Q: What does DFT-LDA give for ZrO2, polar orthorhombic Pca21 structure, O sublattice 4.69% vacant with no charge compensation (fully relaxed (zero stress), Zr32O61 supercell, single ferroelectric domain, Voigt axes 1 ∥ long lattice vector and 3 ∥ P counted from fluorite) (remark: not checked against measurements)?
A: The elastic constant C44 is 86 GPa, the elastic constant C55 is 94 GPa and the elastic constant C66 is 131 GPa.

Q: What does r2SCAN+rVV10 with HSE06 band edges give for interstitial W in wurtzite CdS (using elemental reference phases for the atomic chemical potentials) (remark: a lower state may be missing; an unsure finite-size correction; not checked against measurements)?
A: The formation energy with Fermi level in mid gap is 3.88 eV and the most stable charge with Fermi level in mid gap is 3 e.

Task: estimate the r2SCAN+rVV10 result for a free-standing (101) film of 8 cation layers cut from polar orthorhombic (Pca21) ZrO2 (polar axis c, with 3 HF taken up on each face per 37 Å² cell) (remark: not checked against measurements; it may have no barrier to the lower form; only metastable).
Answer: mean cation Bader charge in cation layer 1 (counted from the polarization's positive face) 2.73 e, mean cation Bader charge in cation layer 2 (counted from the polarization's positive face) 2.69 e, mean cation Bader charge in cation layer 3 (counted from the polarization's positive face) 2.69 e, mean cation Bader charge in cation layer 4 (counted from the polarization's positive face) 2.68 e, mean cation Bader charge in cation layer 5 (counted from the polarization's positive face) 2.69 e and mean cation Bader charge in cation layer 6 (counted from the polarization's positive face) 2.68 e

Task: estimate the HSE06 on r2SCAN geometries result for an H atom (of a hydroxyl; nearest O at 1.000 and 1.61 Å; its O has In at 2.13 Å (which has 6 O), In at 2.19 Å (5 O), In at 2.30 Å (6 O)) at interstitial H (charge +1; as a hydroxyl; nearest metals Ga at 2.5 Å, In at 2.6 Å, In at 2.6 Å, In at 2.9 Å and In at 2.9 Å) in amorphous In-Ga-O with In:Ga = 1:2 (remark: such values missed their lab check, which had only other elements; a learned potential made the glass; includes a lasting rearrangement of the glass).
Answer: quadrupole coupling C_Q of ²H 0.193 MHz and field-gradient asymmetry η 0.10

Task: estimate the BEEF-vdW on rev-vdW-DF2 geometries result for an ordered monolayer of the carboxylic acid C9H18O2 (R-COOH → RCOO* + ½ H2, R = octyl) on clean cobalt (0001) surface (areal density 5.44 nm⁻², 2-molecule supercell) (remark: this kind of calculation missed its lab check; such changes were mostly too negative).
Answer: change in work function on coating -1.40 eV

Q: What does r2SCAN+rVV10 give for SiH4 adsorbed on Si(111), with one OH on each top Si atom (coverage 0.87 per nm², intact) (remark: an idealized termination)?
A: The net Bader charge on the adsorbate is 0.02 e and the vacuum level shift on adsorption is 0.04 eV.

Task: estimate the rev-vdW-DF2 result for cyclo[CH2CH2CH2CH2CH2CH2CH2CH2]* → cyclo[CH2CH2CH2CH2CH2CH2CH2CH]* + H* on Cu(111) (remark: not checked against measurements).
Answer: reaction energy (each species adsorbed separately) 1.03 eV

Q: What does transition-state theory on optB88-vdW//r2SCAN+rVV10 give for the reaction Hf(NMe2)4 → Hf(NMe2)3* + NMe2* (Hf(NMe2)4 = tetrakis(dimethylamido)hafnium) on OH-terminated amorphous HfO2 (6.7 OH nm⁻²) (A = 1.19 nm², P = 10 Pa) (remark: r2SCAN+rVV10 missed its lab check on sticking probabilities; crowded by its periodic images; includes a rearrangement of the surface; one patch of a glass that a learned potential made; the product can fall back, so it assumes a further step that takes 1 s; with estimated vibrations)?
A: The log10 of the net rate per site in s⁻¹, ignoring competing reactions (150 °C) is -12.7, the log10 of the net rate per site in s⁻¹, ignoring competing reactions (250 °C) is -11.3, the log10 of the net rate per site in s⁻¹, ignoring competing reactions (350 °C) is -12.7 and the log10 of the net rate per site in s⁻¹, ignoring competing reactions (450 °C) is -13.8.

Q: What does ωB97M-V/SMD//B3LYP-D4 give for TS1 (aqueous Si–O cleavage by HF2⁻, SiF3-OSi(OH)2F cluster model of SiO2) (3 further explicit waters, etchant at 1 mol/L, associative path; at this point: Si-F forms and H transfer)?
A: The Si-O Wiberg bond order (bond to the leaving group) is 0.75, the intrinsic atomic orbital charge on the central Si is 2.10 e, the intrinsic atomic orbital charge on the leaving O is -1.02 e and the Si-F Wiberg bond order (forming bond) is 0.19.

Q: What does harmonic transition-state theory on rev-vdW-DF2 give for CH3C(C)CO* dissociation into CH3CC* and CO* on Ru(0001) (remark: this method missed its lab check on barriers)?
A: The log10 of the forward rate constant in s⁻¹ (200 °C) is 5.6, the log10 of the forward rate constant in s⁻¹ (300 °C) is 7.1, the log10 of the forward rate constant in s⁻¹ (400 °C) is 8.1 and the log10 of the backward rate constant in s⁻¹ (300 °C, per site at unit coverages) is 0.8.

Task: estimate the PBE0-D3(BJ)/SMD//B3LYP-D4 result for the aqueous cleavage of the Si-C bond of SiF3-CH3 (a cluster model of a low-k organosilicate) by OH⁻ (1 further explicit water, etchant at 1 mol/L, associative path) (remark: this method missed its lab check; the change with temperature is unreliable; with so few waters the separated reactants lie too high, so the etchant seems too reactive).
Answer: log10 of the Eyring rate per bond in s⁻¹ (80 °C, 1 mol/L of etchant) -8.2

Q: What does HSE06 on r2SCAN geometries give for an In atom (bonded to 5 O; 3.09 Å from the defect) at interstitial H (charge -1; as H on metal; nearest metals In at 1.7 Å, In at 3.1 Å, In at 3.3 Å, Ga at 3.6 Å and Zn at 3.7 Å) in amorphous 3:1:2 indium-gallium-zinc oxide (remark: such values missed their lab check, which had only other elements; a learned potential made the glass; usually not the lowest form at this charge)?
A: The quadrupole coupling C_Q of ¹¹⁵In is -238 MHz.

Q: What does PBEsol on HSE06 geometries give for a Ge dangling bond (backed by two Si and one Ge) (charge 0; spin moment 1 μB; 1.4 Å into the Si0.5Ge0.5 from the interface; nearest its centre are Ge at 0.0 Å, Si at 2.4 Å and Si at 2.4 Å) in a stack of SiO2/relaxed Si0.5Ge0.5(001) (remark: atoms' shifts narrowly missed their lab check; one small model of the interface; the alloy is an ordered stand-in)?
A: The initial-state O 1s binding-energy shift caused by the defect (one atom 3.4 Å from the defect's centre) is 0.00 eV, the initial-state Si 2p binding-energy shift caused by the defect (one atom 3.5 Å from the defect's centre) is 0.06 eV, the initial-state O 1s binding-energy shift caused by the defect (one atom 3.7 Å from the defect's centre) is 0.00 eV, the initial-state Si 2p binding-energy shift caused by the defect (one atom 3.7 Å from the defect's centre) is 0.00 eV, the initial-state Si 2p binding-energy shift caused by the defect (mean over 2 atoms 3.9 Å from the defect's centre) is 0.01 eV and the initial-state Ge 2p binding-energy shift caused by the defect (mean over 2 atoms 4.0 Å from the defect's centre) is 0.01 eV.

Q: What does HISS + transition-state theory with r2SCAN prefactors give for interstitial H in amorphous Ga2O3 (180-atom sample no. 1) (remark: a learned potential made the glass; the activation energy is too high, to judge by measurements)?
A: The activation energy of the defect's diffusivity (charge +1, 100 to 400 °C) is 1.65 eV and the log10 of the diffusivity's Arrhenius prefactor in cm²/s (charge +1, 100 to 400 °C) is -0.2.

Task: estimate the r2SCAN on r2SCAN+rVV10 geometries result for the reaction Si-N + H2S → Si-SH + H-N of one molecule with one Si-N bond in a-SiCN:H (39 at.% H, Si36N22C28H54) (one representative bond, length 1.75 Å, reacting Si center with 1 N and 3 C neighbors, departing N with 3 Si at 119° and 143° relative to the bond) (remark: the same calculation in r2SCAN+rVV10 missed its lab check on reaction energies; the glass is a bond-switching model).
Answer: reaction energy (from the free gas and the empty glass, negative if favourable) 0.56 eV

Q: What does ωB97X-D3(BJ) give for the product-side complex on the gas-phase ligand-exchange pathway from Ga(CH3)3 + SiH2Cl2 to Ga(CH3)2Cl + SiH2ClCH3 (spin-zero state)?
A: The Si-C distance (bond that the reaction forms) is 1.85 Å and the Si-C Mayer bond order (bond that the reaction forms) is 1.15.

Task: estimate the r2SCAN+rVV10 result for MoCl5 adsorbed on a full inhibitor layer of 3-hexyne (bound by hexyne → C6H9* + ½ H2; 3.4 per nm²) on pristine W(110) (supercell area of 1.48 nm²) (remark: not checked against measurements; the adsorbed precursor is ionized, so this holds only at about one per cell).
Answer: molecular adsorption energy (negative if bound) -1.55 eV

Task: estimate the transition-state theory on rev-vdW-DF2//r2SCAN+rVV10 result for MoOCl4 adsorbed on pristine NiSi(010) in the Pnma setting, where b is the smallest lattice parameter (supercell area of 1.13 nm²) (remark: not checked against measurements; the slab has a lower form).
Answer: Arrhenius activation energy of molecular desorption (250 °C) 3.53 eV, log10 of the rate constant of molecular desorption in s⁻¹ (150 °C) -24.3, log10 of the rate constant of molecular desorption in s⁻¹ (250 °C) -16.2, log10 of the rate constant of molecular desorption in s⁻¹ (350 °C) -10.8 and log10 of the rate constant of molecular desorption in s⁻¹ (450 °C) -6.9

Q: What does harmonic transition-state theory on rev-vdW-DF2 give for ring cleavage of surface-bound cyclo[C(CH2CH3)(O)CHCCHCH] to give the open-chain species CH3CH2C(O)CHCCHCH* on Ir(211) (remark: this method missed its lab check on barriers)?
A: The log10 of the forward rate constant in s⁻¹ (200 °C) is 5.2, the log10 of the forward rate constant in s⁻¹ (300 °C) is 6.7, the log10 of the forward rate constant in s⁻¹ (400 °C) is 7.7 and the log10 of the backward rate constant in s⁻¹ (300 °C) is -2.1.

Task: estimate the ωB97M-V//ωB97X-D3(BJ) result for an intermediate of the gas-phase silylation IrCp(CO)2 + SiH4 → Ir(SiH3)(CO)2 + CpH (singlet state, reacting bonds present: old Ir–C and new Ir–Si only) (remark: not checked against measurements).
Answer: enthalpy at 298 K relative to the separated reactants 20.5 kJ/mol

Task: estimate the HISS result for substitutional Cl on the C site in 4H-SiC (hexagonal C site, spin moment 0 μB in charge state +3 and 1 μB in charge state +2, metastable in charge state +3) (remark: other motions may carry the capture; the carrier moves to other atoms on the way, and a lower barrier may exist; such barriers missed their lab check, and real ones can be far lower).
Answer: Marcus capture barrier (electron capture at charge +3) 0.38 eV

Q: What does DFT (r2SCAN) give for the 96 O atoms in InGaZnO4 (amorphous, quench rate = 270 K/ps) (melt-quench model no. 4, without defects) (remark: such values missed their lab check; a learned potential made the glass)?
A: The mean size of the quadrupole coupling C_Q of ¹⁷O (over all) is 3.50 MHz, the mean size of the quadrupole coupling C_Q of ¹⁷O (over the 40 bonded to 3 metals) is 4.82 MHz and the mean size of the quadrupole coupling C_Q of ¹⁷O (over the 55 bonded to 4 metals) is 2.56 MHz.

Task: estimate the DFT-LDA result for zinc blende GaN with Be on 6.25% of the cation sites and compensating vacancies on 2.08% of the N sites (stress-free, one quasi-random Ga45Be3N47 cell) (remark: not checked against measurements).
Answer: lattice constant a 4.438 Å

Task: estimate the HSE06 on r2SCAN geometries result for an O atom (bonded to 1 Ga and 3 Zn; 3.48 Å from the defect) at interstitial H (charge +1; as a hydroxyl; nearest metals Zn at 2.3 Å, Ga at 2.5 Å, In at 2.7 Å, Zn at 2.8 Å and Ga at 3.0 Å) in amorphous In-Ga-Zn oxide (In:Ga:Zn = 1:2:1) (remark: such values missed their lab check; a learned potential made the glass; includes a lasting rearrangement of the glass).
Answer: quadrupole coupling C_Q of ¹⁷O 1.45 MHz

Task: estimate the r2SCAN ΔSCF result for an In atom (neighbours O at 2.16, 2.18, 2.18, 2.20, 2.23 and 2.34 Å; nearest metal Zn at 3.03 Å) in amorphous In-Zn oxide (In:Zn = 1:3) (defect-free, quenched sample 4) (remark: not checked against measurements; a learned potential made the glass).
Answer: core-level In 3d binding-energy shift (relative to its element's mean in the defect-free film) -0.04 eV

Q: What does PBE0-D3(BJ)/SMD//B3LYP-D4 give for the aqueous-phase process Si(NH2)2(NHSiH3)2 + H3PO4 → NH3 + Si(NH2)(NHSiH3)2(OP(O)(OH)2) (1 M undissociated species in pure water, implicit solvent only) (remark: checked against only a few measurements)?
A: The Gibbs energy of reaction at 25 °C is -73.0 kJ/mol.

Q: What does DFT (PBEsol) give for randomly placed C atoms on N sites in Ta2N (P-3m1) (6.1 per 100 lattice sites, or 18% of the N sites)?
A: The typical distance from C to the nearest C is 3.09 Å, the typical distance from C to the nearest N is 3.08 Å, the typical distance from C to the nearest Ta is 2.16 Å, the typical distance from N to the nearest N is 3.08 Å, the typical distance from N to the nearest Ta is 2.16 Å and the typical distance from Ta to the nearest Ta is 2.96 Å.

Task: estimate the HISS result for substitutional Ir on the In site in zinc-blende InP (net magnetization 2 μB (q = 0), 3 μB (q = -1)) (remark: the spin is unsure; such barriers missed their lab check, and real ones can be far lower).
Answer: classical capture barrier from the configuration-coordinate curves (electron capture at charge 0) 0.23 eV, Marcus capture barrier (electron capture at charge 0) 0.23 eV and Marcus capture barrier (hole capture at charge -1) 0.96 eV

Q: What does r2SCAN+rVV10 give for a C atom (in C10H9Ru; bonded to H, 2 C and Ru; one of 6 alike) of reacted RuCp2 (split into C10H9Ru (on Al and Ru) and H (on Ru)) on clean RuAl(110) (adsorbate coverage of 1.00 per nm²) (remark: other products may be lower)?
A: The bond length C-H is 1.08 Å, the bond length C-C is 1.43 Å, the bond length C-Ru is 2.09 Å and the height above the adsorbate-free surface's top heavy atom is 3.7 Å.

Q: What does r2SCAN-D4//PBE0-D3(BJ) give for the gas-phase reaction SnH3(OEt) → SnH4 + MeCHO (remark: not checked against measurements)?
A: The reaction enthalpy at 298 K is 77.4 kJ/mol.

Q: What does r2SCAN+rVV10 give for perovskite-type SrTiO3 ((110) film at -3% biaxial strain, space group Imm2) (remark: not checked against measurements)?
A: The share of O in the valence band edge is 0.97 and the share of Ti in the conduction band edge is 0.92.

Q: What does ωB97X-D3(BJ) give for gaseous GaMe(NH2)2⁺ (doublet, cation of: diamido(methyl)gallium)?
A: The zero-point energy is 2.345 eV.